Calculations on RbNa$_7$Ni$_2$O$_6$ [No. 12] with PBE+U yield a magnetization M of 0.00 μB/atom.